Pd4HoGe3 [P4/mmm]
functional: r2SCAN
density: 9.65 g/cm³
energy above competing phases: 48 meV/atom
states at Fermi level: 0.49 per eV per atom